First-principles data

CaF2-type CoSi2, substitutional Pd on the Co site (Pd_Co); r²SCAN (remark: not checked against measurements); relaxation volume 8.3 Å3; dE_f/dε for biaxial strain in the (001) plane, tension positive -82 meV/%; strain coefficient of the formation energy for uniaxial stress along [100], tension positive -26 meV/%
PtAl (space group P213), free-standing 1.72 nm thick (110) film, 30 atomic layers, both faces Al-terminated and cut 0.65 Å above the next Al/Pt layer; PBEsol on rescaled r2SCAN geometries (remark: not checked against measurements); energy per atom relative to the bulk crystal at 0 K 0.211 eV/atom; excess energy normalized by the nominal surface area at 0 K 2.02 J/m2
Pd adatom on a freestanding 2H-MoS2 monolayer; dielectric-dependent range-separated hybrid r2SCAN (remark: such values missed their lab check); transition level ε(0/+) measured from the VBM 0.24 eV; transition level ε(0/+) measured down from the CBM 2.51 eV; vacuum-referenced (+1/0) charge transition level -6.42 eV
bare TiN(100), reaction SiMe2(tBu)(NMe2) → SiMe2(tBu)* + NMe2* (SiMe2(tBu)(NMe2) = (tert-butyl)(dimethylamino)dimethylsilane), 1.16 nm² cell; r2SCAN+rVV10; dTS(Si–N) of the bond cleaved in the reaction 2.58 Å; lower bound for the imaginary normal-mode frequency of the first-order saddle point 83 cm-1; zero-point energy correction to the transition-state energy relative to the separated reactants -0.03 eV
ligand redistribution TiF4(g) + Al(CH3)2Cl(g) → TiClF3(g) + Al(CH3)2F(g); ωB97X-D3(BJ); distance between the newly bonded Ti and Cl atoms in the first product 2.17 Å; MBO of the newly formed Ti–Cl bond in product 1 1.12; net atomic charge of Ti in the first product by Hirshfeld partitioning 0.74 e; new Al–F bond length in the second product 1.67 Å; Mayer bond order of the second product's new aluminum–fluorine bond 1.06; Hirshfeld charge on Al in the second product 0.65 e
the reaction Ru(acac)2(CO)2* + O* → Ru(acac)(CO)2* + CH3C(O)2CHC(CH3)O* on Ru(10-15), acac: acetylacetonate; RPBE//rev-vdW-DF2 (remark: this method puts whole depositions too far uphill); reaction energy relative to isolated adsorbed species, without coadsorbate interactions -1.50 eV
InGaZnO4 (amorphous), Zn atom (bonded to 4 O; 2.01 Å from the defect) at an O vacancy holding one H (charge -1; as H on metal; the missing O was bonded to 1 Ga and 3 Zn; nearest metals Zn at 1.8 Å, Zn at 1.9 Å, Zn at 2.0 Å, Ga at 3.0 Å and In at 3.3 Å); HSE06 on r2SCAN geometries (remark: such values missed their lab check; a learned potential made the glass; it may ionize in a larger cell; metals trap two of the electrons, and in HSE06 such forms are almost never as stable as charge +1); electric quadrupole interaction constant C_Q(⁶⁷Zn) 25.0 MHz
third transition state in the aqueous cleavage of the Ge-Si bond of Ge(OH)3-SiH3 (a cluster model of SiGe) by F⁻, 3 further explicit waters, etchant at 1 mol/L, associative path; at this point: H transfer; B3LYP-D4/C-PCM; Ge(central)–Si(leaving) bond length 4.137 Å; abs(ν_imag) 633 cm-1
slab model of the cubic HfO2 (100) surface (Fm-3m, free-standing, 2 cation layers), bare, held to its symmetry; r2SCAN+rVV10 (remark: not checked against measurements; keeps its phase only while its symmetry is held; the k-mesh can miss a band edge); mean electron affinity χ of the two faces, referenced to the bulk conduction band minimum 4.39 eV
amorphous phase of SiO2, reaction Si-O + NH3 → Si-NH2 + H-O of one molecule with one Si-O bond, at one 1.65 Å bond picked for a low transition state and for a low product, with the attacked Si bonded to 4 O, and the leaving O to 2 Si at an angle of 157° to the bond; PBE0-D3(BJ) on r2SCAN+rVV10 geometries (remark: barely checked against measurements; a learned potential made the glass; probably about 0.2 eV too low, to judge by coupled cluster on molecules); energy of the transition state with respect to the separated reactants (free molecule and glass) 0.24 eV; activation energy Ea from the lowest-energy pre-reaction state at the bond 0.54 eV
an isolated pair of neutral Ti and W atoms, lowest electronic state found, head-on collision, by centre-of-mass energy; scalar-relativistic CCSD(T) (remark: not checked against measurements; lacks spin-orbit coupling, which matters here; less sure, as one determinant describes the pair poorly); closest-approach distance at 1 eV 1.624 Å; closest-approach distance at 3 eV 1.560 Å
SiH2OC(CH3)(CHC(CH3)(O)) adsorbed on Ni/Si-terminated NiSi(010) (axes b < a < c); rev-vdW-DF2 (remark: some starts fell apart, so it may be short-lived); longest intra-adsorbate C-C bond length 1.53 Å; longest carbon-oxygen bond length in the adsorbate 1.55 Å; O–Si bond length in the adsorbate 1.88 Å; longest silicon-hydrogen bond length in the adsorbate 1.72 Å
BePd3 (space group Cmcm, orthorhombic), r2SCAN structure, axes a < c < b; r2SCAN + Boltzmann transport with a constant mean free path (remark: this method missed its lab check); low-field ordinary Hall constant at 295 K for a field applied along the a direction (positive if hole-like) -1.73 ×10⁻¹⁰ m³/C; ordinary low-field Hall coefficient RH for B ∥ b at 295 K (negative for electrons) -2.02 ×10⁻¹⁰ m³/C; low-field ordinary Hall coefficient RH at 295 K for B ∥ c -1.36 ×10⁻¹⁰ m³/C; ordinary Hall coefficient R0 in the weak-field limit at 295 K, averaged over directions (negative for electron-like carriers) -1.71 ×10⁻¹⁰ m³/C
Al7ScN8 (space group Cm, monoclinic), Cr interstitial defect (Cr_i), an ordered alloy; r²SCAN; nearest-neighbor Cr-N distance (charge state +4) 1.75 Å; nearest-neighbor Cr-N distance (charge state +3) 1.89 Å; nearest-neighbor Cr-N distance (charge state +2) 1.98 Å; nearest-neighbor Cr-N distance (charge state +1) 2.03 Å; nearest-neighbor Cr-N distance (charge state 0) 2.13 Å; nearest-neighbor Cr-N distance (charge state -1) 1.95 Å
gas-phase dissociative ionization e⁻ + GaHMe2 → GaMe2 + H⁺ + 2 e⁻; CCSD(T)//ωB97X-D3(BJ) (remark: not checked against measurements); Eth (thermochemical, 0 K) 17.06 eV
an isolated pair of neutral Be and Te atoms, lowest electronic state found, classical scattering by the repulsive part of the potential, by centre-of-mass energy; scalar-relativistic LDA (remark: not checked against measurements); transport cross section at 100 eV 2.52 Å²; transport cross section at 300 eV 1.37 Å²; transport cross section at 1000 eV 0.610 Å²; transport cross section at 3000 eV 0.251 Å²
single Sb atom on freestanding 1H-phase MoS2 monolayer with two S vacancies on opposite faces at nearest sites; RPBE on r2SCAN+rVV10 geometries (remark: not checked against measurements); through-plane migration barrier across the sheet from the landing site 4.04 eV
gaseous Mo(allyl)(CO), name: (allyl)(carbonyl)molybdenum; PBE0-D3(BJ)//ωB97X-D3(BJ) (remark: not checked against measurements; a ground state's spin is unsure); vertical IP 6.73 eV; IP_ad 6.51 eV; electron affinity at the fixed neutral geometry 0.88 eV; adiabatic EA 0.93 eV; negative-ion vertical detachment energy 0.94 eV
anatase TiO2 (101) surface without adsorbates, etch step CH2F2(g) → CH2F (on 1 O and 1 Ti) + F (on 1 Ti) (CH2F2 breaking its C-F bond), 1.16 nm² cell; transition-state theory on r2SCAN+rVV10 (remark: not checked against measurements); log₁₀[r(1 Torr, 25 °C)/s⁻¹] for reaction from the gas phase (r per free site) -11.0; log₁₀[r(1 Torr, 250 °C)/s⁻¹] for reaction from the gas phase (r per free site) -5.6; log₁₀[r(1 Torr, 600 °C)/s⁻¹] for reaction from the gas phase (r per free site) -2.6; common logarithm of the rate coefficient in s⁻¹ for crossing the barrier from the adsorbed state at 25 °C -9.6; common logarithm of the rate coefficient in s⁻¹ for crossing the barrier from the adsorbed state at 250 °C -0.4; common logarithm of the rate coefficient in s⁻¹ for crossing the barrier from the adsorbed state at 600 °C 4.5
gas-phase dissociation MeSH → CH3 + SH, parent molecule: methanethiol; ωB97M-V//ωB97X-D3(BJ) (remark: not checked against measurements); bond dissociation energy D_0 3.17 eV
L12 ScAl3, substitutional Cr on the Al site (Cr_Al); GGA-PBEsol (remark: not checked against measurements); lowest eigenvalue of the elastic dipole tensor (positive for lattice expansion) -0.2 eV; second-largest principal component of the elastic dipole tensor (positive if the defect expands the lattice) -0.2 eV; largest eigenvalue of the defect force-dipole tensor (positive when the defect expands the lattice) 0.4 eV
ethylenediamine-promoted hydrolytic cleavage of the Si–N bond of Si(NHSiH3)2(OH)-NHSiH3 (a cluster representing silicon nitride) in water, 3 further explicit waters, etchant at 1 mol/L, associative path; ωB97M-V/C-PCM//B3LYP-D4 (remark: this method missed its lab check); Gibbs free energy of the product complex relative to the separated reactants at 25 °C -1.8 kJ/mol
SiC (space group P63mc), double Shockley stacking fault (6,2) on (0001), 4H polytype, Zhdanov numbers counted towards the Si face, with 2×10²⁰ free holes per cm³; r²SCAN (remark: not checked against measurements); planar fault energy 0.5 mJ/m²
RP-phase Sr5Ti4O13, (001) film at -2% biaxial strain, space group Ccce, the ideal Ruddlesden-Popper cell's axes a ≤ b; LDA (remark: the same calculation in PBEsol on the r2SCAN+rVV10 structure missed its lab check); high-frequency dielectric constant along a 5.94; high-frequency dielectric constant along b 5.94; ε^∞_cc 5.63
amorphous In-Ga-Zn oxide (In:Ga:Zn = 2:2:1), Ga atom (bonded to 4 O; 2.37 Å from the defect) at interstitial H (charge -1; as a hydroxyl; nearest metals Ga at 2.4 Å, In at 2.6 Å, In at 2.6 Å, In at 2.6 Å and In at 2.9 Å); HSE06 on r2SCAN geometries (remark: such values missed their lab check; a learned potential made the glass; it may ionize in a larger cell; metals trap two of the electrons, and in HSE06 such forms are almost never as stable as charge +1); ⁷¹Ga quadrupolar coupling constant C_Q -8.2 MHz
O atom elimination from AlOF2 upon gas-phase electron capture to leave the AlF2⁻ anion; B2GP-PLYP-D3(BJ)//ωB97X-D3(BJ) (remark: not checked against measurements); Eth (thermochemical, 0 K) 2.61 eV
monoclinic (P21/c) HfO2 with La on 12.5% of the cation sites and compensating vacancies on 3.12% of the O sites, stress-free, one quasi-random Hf28La4O62 cell; GGA-PBEsol (remark: not checked against measurements); ΔE vs. Pca2_1 -17.4 meV per formula unit
gaseous RuF(CO)⁺, triplet, cation of: carbonylfluororuthenium; PBE0-D3(BJ)//ωB97X-D3(BJ) (remark: the singlet is spin-contaminated, so the true gap is probably about twice this; a ground state's spin is unsure); E(singlet) − E(triplet) 0.37 eV
the gas-phase dissociative electron attachment e⁻ + HfCpF3 → HfCpF2⁻ + F; ωB97M-V//ωB97X-D3(BJ) (remark: not checked against measurements); Eth (thermochemical, 0 K) 6.29 eV
TiN(111) with a monolayer of O occupying the next N sites and an H:O ratio of 1:3 in that layer, versus amorphous SiO2 with 4.1 OH per nm², initial uptake of MoCl5 after the inhibitor bis(dimethylamino)dimethylsilane (100 Pa; a full layer wherever it stays), precursor at 10 Pa; transition-state theory on rev-vdW-DF2//r2SCAN+rVV10 (no better than guessing on published processes) (remark: this method missed its lab check on sticking probabilities; first steps on ideal surfaces, not a film's selectivity; one patch of a glass that a learned potential made; the slab has a lower form; this approach missed its lab check on selectivity; uptake on oxidised TiN is rough); base-10 logarithm of the oxidized-TiN-to-SiO2 uptake rate ratio at 250 °C 9.2
gaseous Ir(SiH3)(CO)4⁻, doublet, anion of: tetracarbonyl(silyl)iridium; ωB97X-D3(BJ); internuclear separation R(Ir–Si) 2.399 Å; shortest center-to-ligand Ir-C distance 1.909 Å; maximum Ir–C distance (central atom to ligand) 2.199 Å; smallest C–Ir–C valence angle 90 deg; maximum bond angle θ(C-Ir-C) 121 deg; minimum bond angle θ(C–Ir–Si) 88 deg
amorphous In-Ga oxide (In:Ga = 3:1), O atom (neighbours Ga at 1.94 Å (which has 6 O), In at 2.06 Å (6 O), In at 2.12 Å (6 O)), defect-free, quenched sample 4; r²SCAN (remark: not checked against measurements; a learned potential made the glass); initial-state chemical shift of the O 1s binding energy from its mean in the defect-free film -0.39 eV